First-principles data

a bilayer of α-In2Se3 (fourfold side up) on α-In2Se3 (fourfold side down) sliding from AbBcA BaCcB to AbBcA CbAaC stacking, at +2% biaxial strain, sites lettered from the bottom, anions in capitals by rev-vdW-DF2 (remark: not checked against measurements; sensitive to the choice of valence shells; a change to the β form may be easier than sliding) => sliding barrier 27.39 meV per unit cell, sliding barrier per area 1.847 meV/Å²